r²SCAN run on Cd1 Pb2 S2 Se1 (space group Cm) finished: softest optical mode frequency at q = 0 (negative if unstable) = 35.55 cm-1, average high-frequency dielectric constant = 10.38, zero-frequency electronic refractive index (directional average) = 3.221
HISS run on Cu1 N2 S2 Sc3 (space group P-4m2), at the lattice parameters of CuIn₃N₂S₂ finished: calculated band gap Eg = 1.62 eV